Crystal & Symmetry & Case & Theory & Tensile surface stress τ averaged over in-plane directions [N/m] \\
\hline
Cu2HfP2(10-12) surface & P-3m1 & outermost layer P, subsurface Cu & r2SCAN meta-GGA & -0.3 \\